[HSE06 ΔSCF on r2SCAN+rVV10 geometries] SiO2 (amorphous, 4.1 surface OH per nm²), O atom (in C7H6O; bonded to C, and to Si of the surface; accepting an H bond from O) of reacted benzaldehyde (inserted into a surface Si-O bond), surface coverage 0.69 nm⁻² (remark: its lab check passed, but had no case like this; one small patch, and a learned potential made the glass; the surface is metastable, as it has a lower form; other products may be lower): O 1s binding energy (referenced to the vacuum level of the adsorbate-free surface, calibrated to one measured line) = 538.42 eV, ΔE_B(O 1s) relative to the substrate line = 0.25 eV
[HSE06 ΔSCF on r2SCAN+rVV10 geometries] clean monoclinic HfO2(001) surface, surface O atom (bonded to 4 Hf; 2.9 Å below the adsorbate-free surface's top heavy atom) beside intact adsorbed acetylacetone (enol), surface coverage 0.95 nm⁻² (remark: its lab check passed, but had no case like this; the surface is metastable, as it has a lower form; at best metastable, as a reacted form is lower; a bond of the surface opens): O 1s binding energy (referenced to the vacuum level of the adsorbate-free surface, calibrated to one measured line) = 535.92 eV, ΔE_B(O 1s) relative to the substrate line = -0.12 eV
[r2SCAN ΔSCF] monoclinic HfO2(010) sandwiched between TiN(001) electrodes, O atom (bonded to 2 Hf at 1.97 to 2.10 Å and 1 Ti at 2.08 Å; 3.0 Å from the defect's centre; 2.0 Å into the monoclinic HfO2(010) from the electrode's outer plane) at interstitial F (2.0 Å into the monoclinic HfO2(010) from the electrode's outer plane) in a stack (remark: atoms' shifts narrowly missed their lab check; one small model of the interface; the stack has a lower, rebuilt form; includes a wider rearrangement of the stack; atoms move off their sites; the oxide's binding energies are probably too high): Fermi-level-referenced O 1s binding energy (calibrated with one measured line) = 530.79 eV
[r2SCAN ΔSCF on r2SCAN+rVV10 geometries] ZrO2(-111) (monoclinic, fluorinated, F coverage 18.0 nm⁻²), surface O atom (bonded to 3 Zr; 1.9 Å below the surface's top heavy atom; one of 3 alike) (remark: its lab check passed, but had no case like this; the surface is metastable, as it has a lower form): O 1s CEBE (vs. vacuum, calibrated to one measured line) = 538.06 eV, ΔE_B(O 1s) relative to the substrate line = 0.55 eV, O 1s XPS shift due to initial-state effects, measured from the substrate's own peak = 0.29 eV, final-state contribution to the O 1s core-level shift relative to the substrate peak = 0.26 eV
[RPBE ΔSCF on r2SCAN+rVV10 geometries] Ir(111), with a quarter layer of O in fcc hollows (2×2), surface O atom (bonded to 3 Ir, and to Ti of the adsorbate; 0.1 Å above the adsorbate-free surface's top heavy atom) beside intact adsorbed TiCl4, coverage 0.98 per nm² (remark: its lab check passed, but had no case like this): O 1s XPS peak position on a Fermi-referenced binding-energy scale calibrated with one measured line = 530.58 eV
[RPBE ΔSCF on r2SCAN+rVV10 geometries] (110) surface of molybdenum with a 2×1 superstructure of oxygen in threefold hollows at half-monolayer coverage, O atom (bonded to C, and to 2 Mo of the surface) of intact adsorbed CoCp(CO)2, surface coverage 0.89 nm⁻² (remark: its lab check passed, but had no case like this): O 1s XPS peak position on a Fermi-referenced binding-energy scale calibrated with one measured line = 531.47 eV
[HSE06 ΔSCF on r2SCAN+rVV10 geometries] hydroxylated α-Al2O3(0001), with 15.3 bridging OH per nm², O atom (in a molecule with no bond to the surface; bonded to H and C; donating an H bond to O) of intact adsorbed HCOOH, coverage 0.73 per nm²: O 1s binding energy (referenced to the vacuum level of the adsorbate-free surface, calibrated to one measured line) = 537.76 eV, ΔE_B(O 1s) relative to the substrate line = 3.60 eV
[PBEsol ΔSCF on r2SCAN+rVV10 geometries] InGaZnO4 (amorphous, 6.9 surface OH per nm²), surface O atom (bonded to H and Ga, and to Al of the adsorbate; donating an H bond to O; 0.2 Å below the adsorbate-free surface's top heavy atom) beside intact adsorbed AlEt3, surface coverage 0.86 nm⁻² (remark: its lab check passed, but had no case like this; one small patch, and a learned potential made the glass; the surface is metastable, as it has a lower form; at best metastable, as a reacted form is lower): O 1s binding energy (referenced to the vacuum level of the adsorbate-free surface, calibrated to one measured line) = 536.95 eV, ΔE_B(O 1s) relative to the substrate line = 2.31 eV
[r2SCAN ΔSCF] a-SiO2 with Pt(111) top and bottom electrodes, O atom (bonded to 2 Si at 1.61 to 1.62 Å with an angle of 169°; 4.9 Å into the amorphous SiO2 from the electrode's outer plane) in a stack (remark: atoms' shifts narrowly missed their lab check; one small model of the interface; the stack has a lower, rebuilt form; the oxide's binding energies are probably too high): Fermi-level-referenced O 1s binding energy (calibrated with one measured line) = 532.33 eV
[PBEsol ΔSCF on r2SCAN+rVV10 geometries] β-Si3N4 (0001) facet functionalized with NH2 at 6.0/nm² and NH at 6.0/nm², O atom (in C4H10AlO; bonded to C and Al; accepting 3 H bonds from N) of the adsorbed product of the step N-H* + AlMe2(OiPr) → N-AlMe(OiPr)* + CH4, surface coverage 0.67 nm⁻² (remark: its lab check passed, but had no case like this; the product may have lower forms): O 1s binding energy (referenced to the vacuum level of the adsorbate-free surface, calibrated to one measured line) = 534.89 eV
[PBEsol ΔSCF on r2SCAN+rVV10 geometries] pristine Ru(0001), O atom (bonded to H and C) of intact adsorbed EtCOOH, surface coverage 0.99 nm⁻² (remark: its lab check passed, but had no case like this): O 1s XPS peak position on a Fermi-referenced binding-energy scale calibrated with one measured line = 533.10 eV
[PBEsol ΔSCF on r2SCAN+rVV10 geometries] clean NiSi(010) (Pnma setting, b the shortest axis), O atom (bonded to C) of intact adsorbed CO, surface coverage 0.89 nm⁻² (remark: its lab check passed, but had no case like this; the thin slab distorts; the surface is metastable, as it has a lower form): O 1s XPS peak position on a Fermi-referenced binding-energy scale calibrated with one measured line = 532.80 eV
[HSE06 ΔSCF on r2SCAN+rVV10 geometries] bare Si(100), with buckled dimers (p(2×2)), O atom (bonded to H and C) of intact adsorbed acetylacetone (enol), coverage 0.85 per nm² (remark: at best metastable, as a reacted form is lower): O 1s binding energy (referenced to the vacuum level of the adsorbate-free surface, calibrated to one measured line) = 536.99 eV
[r2SCAN ΔSCF on r2SCAN+rVV10 geometries] hydroxylated w-ZnO(0001) with a bridging OH coverage of 5.6 nm⁻², surface O atom (bonded to 2 Zn, and to Zn of the adsorbate; 0.2 Å above the adsorbate-free surface's top heavy atom) beside the adsorbed product of the step O-ZnEt* + H2O → O-Zn(OH)* + C2H6 (earlier: ZnEt2 binds at O-H and loses Et as C2H6), surface coverage 0.92 nm⁻² (remark: its lab check passed, but had no case like this; the slab has an unscreened polarization field; the slab's own field lowers the top's lines by roughly 0.2 eV against the substrate's; the product may have lower forms): O 1s binding energy (referenced to the vacuum level of the adsorbate-free surface, calibrated to one measured line) = 532.53 eV, ΔE_B(O 1s) relative to the substrate line = -0.75 eV, O 1s XPS shift due to initial-state effects, measured from the substrate's own peak = -0.66 eV